Simulation summary

Q: What does r²SCAN+rVV10 give for tetragonal LiSiBO₄ [I4̄, no. 82]?
A: The bulk modulus B_0 is 105 GPa.

Task: estimate the r²SCAN+rVV10 result for orthorhombic BiIn₂Te₃ [Immm, no. 71].
Answer: plasma frequency along the a axis 3.95 eV, plasma frequency along the b axis 4.78 eV, c-axis plasma energy ħω_p 4.12 eV and maximum directional plasma frequency ω_p,max 4.78 eV

Task: estimate the r2SCAN meta-GGA result for tetragonal MoRu₈ [I4/mmm, no. 139].
Answer: mean atomic volume 13.8 Å³ per atom

Task: estimate the r²SCAN, from the optical spectrum result for monoclinic Ti₂V₂C₃ [C2/m, no. 12].
Answer: ħω_p (Drude) 3.42 eV